Computed values

formula; space group; case; method; remark; result
gas-phase dissociation AsCl2(SMe)⁺ → AsCl2 + SMe⁺ (rearranged); -; -; ωB97M-V//ωB97X-D3(BJ); not checked against measurements; dissociation energy at 0 K 1.17 eV
Ti(CH3)2* + H* → Ti(CH3)* + CH4* on Ti5Si3(0001) (Si/Ti termination); -; -; RPBE//rev-vdW-DF2; "the program warned about an electronic state; only an estimate, as no saddle converged"; activation barrier from the separately adsorbed reactants 1.89 eV
RhSi; Pnma; Mg migration by the vacancy mechanism, on Si's site, paired with a vacancy of Si, axes b < a < c; r²SCAN; -; "Bader charge of Mg (at the transition state) 1.57 e; magnetic moment of Mg (at the transition state) 0 μB; relaxation volume (at the transition state) 2.5 Å³; shortest Mg-Rh distance (at the transition state) 2.44 Å; shortest Mg-Si distance (at the transition state) 2.46 Å"
gaseous SiBr2I; -; name: dibromoiodosilyl radical; binary-encounter-Bethe (BEB) theory on Hartree-Fock orbitals with an ωB97M-V threshold; this method missed its lab check; peak total electron-impact ionization cross section 15.7 Å²
AlAs; F-43m; in shear on (001) along [110], other stresses relaxed; r²SCAN; -; "strain normal to the plane (at 21% shear strain) 3.4 %; strain normal to the plane (at 24.5% shear strain) 4.3 %; strain normal to the plane (at 28% shear strain) 5.3 %; strain normal to the plane (at 31.5% shear strain) 6.4 %; strain normal to the plane (at 35% shear strain) 7.5 %; strain normal to the plane (at 38.5% shear strain) 10.5 %"
m-ZrO2; -; Al-on-Zr substitution adjacent to a Cl-on-O substitution, charge +1, spin 1/2, on the O site with 3 Zr at a mean 2.09 Å, about C1 symmetry, nucleus: O with 3 Zr at 2.06 to 2.15 Å, 2.73 Å from the atom with the most spin; PBEsol on HSE06 geometries; this charge is never the stable one; "isotropic ¹⁷O hyperfine coupling a -1.31 MHz; axial ¹⁷O hyperfine coupling b (A∥ = a + 2b) -4.92 MHz; quadrupole coupling eQVzz/h of ¹⁷O -0.34 MHz; net spin on the atom (in its Voronoi cell) 0.029 electrons"
SiH3SiHSiH3 on Si-terminated Mo3Si(110) with 14.8 F atoms per nm² preadsorbed; -; 1.35 nm² cell; RPBE//rev-vdW-DF2; "the same calculation in rev-vdW-DF2 missed its lab check on clean surfaces; the surface itself rearranges; the layer rearranges into a lower form than its reference; may include a further rebuilding of the surface"; formation energy (against SiH4(g) and H2(g)) 1.78 eV
CH2CHCH2* dissociation to CH2CHCH* + H* at the (100) surface of iridium; -; -; r2SCAN+rVV10//rev-vdW-DF2; not checked against measurements; reaction energy (each species adsorbed separately) -0.56 eV
NiSi; No. 62; free-standing 1.11 nm thick (001) film, 16 atomic layers, both faces Si-terminated and cut 0.59 Å above the next Ni layer, with 5.9 F atoms/nm² adsorbed in an ordered layer on the top face; r²SCAN; -; "height of F above the film's highest atom 1.57 Å; shortest distance from adsorbed F to Si 1.61 Å"
amorphous In-Ga-Zn oxide (In:Ga:Zn = 3:1:1); -; "In atom (bonded to 4 O; to 5 O without the defect; 2.55 Å from the defect) at an O vacancy (charge 0; the missing O was bonded to 2 In and 2 Zn; nearest metals Zn at 1.6 Å, Zn at 1.8 Å, In at 1.8 Å, In at 2.5 Å and Zn at 3.7 Å)"; LAK on r2SCAN geometries; "such values missed their lab check, which had only other elements; a learned potential made the glass"; quadrupole coupling C_Q of ¹¹⁵In 243 MHz
amorphous Si2N2O; -; reaction Si-O + CH3OH → Si-OCH3 + H-O of one molecule with one Si-O bond, at one 1.63 Å bond picked for a low transition state and for a low product, with the attacked Si bonded to 3 O and 1 N, and the leaving O to 2 Si at an angle of 120° to the bond; rev-vdW-DF2 on r2SCAN+rVV10 geometries; "the same calculation in r2SCAN+rVV10 missed its lab check on reaction energies; a learned potential made the glass; the attacked bond doesn't fully break"; reaction energy (from the free gas and the empty glass, negative if favourable) -0.48 eV
pseudomorphic double layer of tungsten on the (0001) surface of ruthenium; -; -; r2SCAN+rVV10; the added element's arrangement is assumed; work function 5.56 eV
MoN; No. 62; He hopping between interstitial positions, at the highest saddle for diffusion in three dimensions, He next to 2 N and 2 Mo; r²SCAN; -; "shortest He-N distance 1.77 Å; shortest He-Mo distance 1.77 Å; distance of He from the nearest ideal Mo site 1.43 Å; length of He's hop 2.20 Å"
ferroelectric orthorhombic HfO2; -; Ti-on-Hf substitution adjacent to H in an interstitial position, charge -3, spin 1, about C1 symmetry, nucleus: O with 3 Hf at 2.04 to 2.32 Å, 1 H at 2.15 Å and 1 Ti at 2.25 Å, 2.25 Å from the atom with the most spin; DD-PBE0 on HSE06 geometries; the electron may be partly the host's own; "isotropic ¹⁷O hyperfine coupling a 1.84 MHz; axial ¹⁷O hyperfine coupling b (A∥ = a + 2b) -0.55 MHz; quadrupole coupling eQVzz/h of ¹⁷O 0.51 MHz; net spin on the atom (in its Voronoi cell) 0.029 electrons"
2nd intermediate in Sn-O cleavage with HF2⁻(aq) as the etching species and the Sn(OH)3-OSn(OH)3 cluster standing in for SnO2; -; "3 further explicit waters, etchant at 1 mol/L, a path on which the metal first binds the new group; at this point: with the bond whole and a new group other than water on the metal"; ωB97M-V/SMD//B3LYP-D4; -; Sn-O Wiberg bond order (bond to the leaving group) 0.37
the reactant complex of the gas-phase protolysis WH2Cp2 + CH3CH2OH → WH2(CH3CH2O)Cp + CpH; -; singlet; ωB97M-V//ωB97X-D3(BJ); not checked against measurements; enthalpy at 298 K relative to the separated reactants -31.5 kJ/mol
Cu; No. 225; randomly placed W atoms on Cu sites, 12.0 per 100 lattice sites; LDA on PBEsol geometries; -; density of states at the Fermi level 0.46 states/(eV atom)
transition state for gas-phase ligand exchange between VCl4 and SiH(CH3)3 to give VHCl3 and SiCl(CH3)3; -; doublet path; ωB97X-D3(BJ); -; "V-Cl distance (breaking bond) 2.33 Å; V-Cl Mayer bond order (breaking bond) 0.76; Si-H distance (breaking bond) 1.76 Å; Si-H Mayer bond order (breaking bond) 0.30; V-H distance (forming bond) 1.64 Å; V-H Mayer bond order (forming bond) 0.62"
Pd2Al3; No. 164; free-standing 0.42 nm thick (11-20) film, 2 atomic layers, 300 K, current along [0001]; PBEsol on rescaled r2SCAN geometries; not checked against measurements; "ballistic conductance per width (Fermi level shifted by -0.2 eV) 5.34 G₀/nm; ballistic conductance per width (Fermi level shifted by -0.1 eV) 5.87 G₀/nm; ballistic conductance per width (Fermi level shifted by +0.1 eV) 5.01 G₀/nm; ballistic conductance per width (Fermi level shifted by +0.2 eV) 4.31 G₀/nm"
O_i near the interfaces of the HfO2/SiO2/Si(001) stack; -; 1.9 Å into the amorphous HfO2 from interface 2, the first interface of SiO2 with HfO2, bonded to 2 Hf + 1 O at charge 0, bonded to 3 Hf at charge -2; HISS; "one site in one model; one charge is only metastable; the same calculation in HSE06 missed its lab check"; transition level above valence band of Si (0/-2) -1.27 eV
CHCHCHCHC* dissociating to CHCHC* + C2H2* on Si/Ti-terminated C54 TiSi2(131) in the a < b < c axis convention; -; -; harmonic transition-state theory on r2SCAN+rVV10//rev-vdW-DF2; "the same calculation in rev-vdW-DF2 missed its lab check on barriers; the barrier may be too low, as DFT didn't follow the whole path"; "log10 of the forward rate constant in s⁻¹ (200 °C) 1.6; log10 of the forward rate constant in s⁻¹ (300 °C) 3.6; log10 of the forward rate constant in s⁻¹ (400 °C) 5.0; log10 of the backward rate constant in s⁻¹ (300 °C, per site at unit coverages) 1.6"
cubic CdS; No. 216; Au-on-Cd substitution, in the growth that favours it most, with chemical potentials relative to the elements of -0.08 eV for Au and -1.44 eV for Cd; r2SCAN with HSE06 band edges; not checked against measurements; formation energy with Fermi level at valence band top (charge +2) 1.12 eV
gas-phase protolysis Ir(EtCp)(CO)2 + CH3OH → Ir(CH3O)(CO)2 + EtCpH; -; EtCpH: 1-ethylcyclopentadiene; ωB97M-V//ωB97X-D3(BJ); "this method missed its lab check on activation energies; the saddle lies below the separated products; part of the path wasn't followed, so the barrier may be higher"; activation enthalpy at 298 K (from separated reactants, singlet path) 98.3 kJ/mol
amorphous In-Ga-Zn oxide (In:Ga:Zn = 2:1:3); -; "O atom (bonded to 1 In, 1 Ga and 1 Zn; 3.60 Å from the defect) at interstitial H (charge -1; as a hydroxyl; nearest metals Zn at 2.3 Å, Zn at 2.4 Å, Zn at 2.5 Å, Zn at 2.6 Å and In at 2.8 Å)"; r²SCAN; "such values missed their lab check; a learned potential made the glass; metals trap two of the electrons, and in HSE06 such forms are almost never as stable as charge +1; includes a lasting rearrangement of the glass"; "quadrupole coupling C_Q of ¹⁷O -4.08 MHz; field-gradient asymmetry η 0.84"